Simulation summary

## Ni5RuAl6 (space group Cmmm)
r²SCAN results
CIE L*: 72
CIELAB a*: -2
CIELAB b*: 4
CIELAB chroma C*: 4

## Ca5PdGa2 (space group I4/mcm)
r²SCAN results
G: 10.8 GPa
Young modulus: 29.3 GPa
Poisson's ratio σ: 0.36
volumetric mass density: 3.31 g/cm³
hydrostatic bulk modulus: 35.5 GPa
elastic anisotropy index Aᵁ: 3.3

## Y7FeCl12 (space group R-3)
r²SCAN+rVV10 results
average Y Bader charge: 1.77 e
average Fe Bader charge: -2.81 e
average Cl Bader charge: -0.80 e

## Ti8NiRh3 (space group P4/mmm)
r²SCAN results
mean imaginary part of the interband dielectric function from 800 to 2500 nm: 45

## ScHfGe2 (space group Amm2)
r²SCAN results
intraband plasma frequency: 3.44 eV
RMS Fermi velocity: 5.00 ×10⁵ m/s
bulk resistivity × electron mean free path: 21.3 ×10⁻¹⁶ Ω m²
lowest Drude plasma frequency: 2.54 eV
ωp,max: 4.48 eV
resistivity scaling figure of merit ρλ for the best axis: 12.5 ×10⁻¹⁶ Ω m²

## C14H6AgN7O3 (space group Cm)
r²SCAN+rVV10 shifted to the HSE06 gap results
principal refractive index at 589 nm (4° from a): 1.72
index of refraction along b at a wavelength of 589 nm: 1.86
refractive index approximately perpendicular to (001) at a wavelength of 589 nm: 2.04

## PdPt2Zn4 (space group I4/mmm)
r²SCAN results
intraband plasma frequency: 4.83 eV
RMS Fermi velocity: 7.61 ×10⁵ m/s
bulk resistivity × electron mean free path: 18.8 ×10⁻¹⁶ Ω m²
lowest Drude plasma frequency: 3.75 eV
ωp,max: 5.29 eV
resistivity scaling figure of merit ρλ for the best axis: 15.6 ×10⁻¹⁶ Ω m²

## CaIrSb (space group Pnma)
r²SCAN results
G: 38.6 GPa
Young modulus: 103 GPa
Poisson's ratio σ: 0.34
volumetric mass density: 9.07 g/cm³
hydrostatic bulk modulus: 103 GPa
elastic anisotropy index Aᵁ: 0.45

## La11Y5O24 (space group C2)
r²SCAN results
stiffness matrix element C11: 188 GPa
stiffness matrix element C12: 95.9 GPa
stiffness matrix element C13: 85.7 GPa
stiffness matrix element C22: 175 GPa
stiffness matrix element C23: 99.0 GPa
stiffness matrix element C33: 193 GPa

## Sr2ZnTe3 (space group Pnma)
r²SCAN+rVV10 results
me*: 0.37 mₑ

## C18H12Cl2N2O (space group P-1)
r²SCAN+rVV10 results
me*: 4.20 mₑ

## Li3In(AsO4)2 (space group C2/m)
r²SCAN results
electron effective mass along b: 0.37 mₑ
me* (12° from a*): 0.48 mₑ
electron effective mass at 12° from the c axis: 0.58 mₑ

## La2Ir3PtSi4 (space group P-4m2)
r²SCAN results
electron occupation of the 5d subshell per lanthanum atom: 2.3
La 5d-band center vs. EF (occupied states): -3.03 eV
electron occupation of the 4f subshell per lanthanum atom: 0.2
La 4f-band center vs. EF (occupied states): -2.20 eV
electron occupation of the 5d subshell per iridium atom: 8.1
Ir 5d-band center vs. EF (occupied states): -3.26 eV

## Ca5SnTe6 (space group C2/m)
r²SCAN+rVV10 results
average Ca Bader charge: 1.47 e
average Sn Bader charge: 0.80 e
average Te Bader charge: -1.36 e

## V4ZnSnC2 (space group P-6m2)
r²SCAN results
average V Bader charge: 1.22 e
average Zn Bader charge: -0.57 e
average Sn Bader charge: -0.61 e
average C Bader charge: -1.84 e

## AgGa4Se7 (space group Pmn21)
HSE06 results
maximum absolute site-projected moment within Se spheres: 0.23 Bohr magnetons